Simulation summary

Task: estimate the PBEsol (partly with r2SCAN force constants) + T-matrix and Boltzmann transport result for a B-on-C substitution (B_C) in 4H-SiC (4H, C(k) site, neutral charge state, 1 unpaired electron, defect concentration 1 × 10²⁰ cm⁻³) (remark: the same calculation in r2SCAN missed its lab check; leaves out scattering by the defect's spin or reorientation; rough, as its electronic state depends on the k-points; the force constants are rough; sensitive to a small gap between the defect's levels).
Answer: mode-averaged phonon-defect scattering rate at 2 THz with only the interatomic force constants (IFCs) perturbed 0.45 ns⁻¹, mode-averaged phonon-defect scattering rate at 3 THz with only the interatomic force constants (IFCs) perturbed 2.3 ns⁻¹, mode-averaged phonon-defect scattering rate at 4 THz with only the interatomic force constants (IFCs) perturbed 7.9 ns⁻¹, mode-averaged phonon-defect scattering rate at 6 THz with only the interatomic force constants (IFCs) perturbed 48 ns⁻¹, mode-averaged phonon-defect scattering rate at 8 THz with only the interatomic force constants (IFCs) perturbed 79 ns⁻¹ and mode-averaged phonon-defect scattering rate at 12 THz with only the interatomic force constants (IFCs) perturbed 65 ns⁻¹

Task: estimate the PBEsol (partly with r2SCAN force constants) + T-matrix and Boltzmann transport result for an As-on-Ga substitution (As_Ga) in beta-Ga2O3 (#12) (neutral defects on octahedrally coordinated Ga sites at 1×10²⁰ cm⁻³) (remark: the same calculation in r2SCAN missed its lab check; the longest shear waves are probably too slow).
Answer: mode-averaged phonon-defect scattering rate at 1 THz with only the interatomic force constants (IFCs) perturbed 0.19 ns⁻¹